First-principles data

Nb4B2SnS (No. 187), neutral S vacancy defect, supercell of 32 atoms
functional: r2SCAN meta-GGA
density of states within about 0.4 eV of the Fermi level: 0.438 states/eV per atom

MgRhGa (No. 157)
functional: vdW-DF
density of states within about 0.4 eV of the Fermi level: 0.384 states/eV per atom